DFT results

r²SCAN run on IO6PbRb [No. 182], temperature: 600 K finished: Λ_median of heat-carrying phonons = 8.8 nm, median heat-carrier speed = 2.0 km/s, τ_median of heat-conducting phonons = 4.7 ps
r²SCAN run on L12 Al3Sc, temperature: 600 K finished: Λ_median of heat-carrying phonons = 13 nm, median heat-carrier speed = 3.8 km/s, τ_median of heat-conducting phonons = 3.8 ps